Computed values

diffusion of the Si self-interstitial along the coincidence interface of C54 TiSi2(001) with N-terminated TiN(111), supercell of 7:19 surface unit cells, 4.2° in-plane rotation, -3.1% and -3.6% strain applied to TiN, indexed with a < b < c by PBEsol (remark: the same calculation in r2SCAN missed its lab check; an idealized interface) -> segregation energy from the same defect in bulk TiSi2 (negative if bound) -2.14 eV